DFT results

bilayer of GaSe-type Ga2SSe (S-Ga-Ga-Se from the bottom) on GaSe in AbbA BaaB stacking, site letters run upward, cations lowercase and anions uppercase, layers constrained to equal in-plane lattice constants; r2SCAN+rVV10 (remark: not checked against measurements); vertical distance between the nearest atomic planes of adjacent layers: 3.270 angstrom; electrostatic potential of the top vacuum region relative to the bottom one: 203.7 mV; interlayer shear mode frequency in the rigid-layer approximation: 13.4 cm-1; layer-breathing mode (LBM) frequency for rigid layers: 26.2 cm-1; interlayer charge transfer (electrons moved from the lower to the upper layer): 0.40 ×10¹² cm⁻²
180°-rotated ZnCl2 homobilayer of CdI2 type in the AbC AcB stacking, site order: bottom to top, uppercase = anion; rev-vdW-DF2 (remark: not checked against measurements); vertical distance between the nearest atomic planes of adjacent layers: 3.090 angstrom; electrostatic potential of the top vacuum region relative to the bottom one: 1.9 mV; interlayer shear mode frequency in the rigid-layer approximation: 16.6 cm-1; layer-breathing mode (LBM) frequency for rigid layers: 35.6 cm-1; average electrostatic potential at the top-layer atoms relative to the bottom-layer atoms: 1.9 mV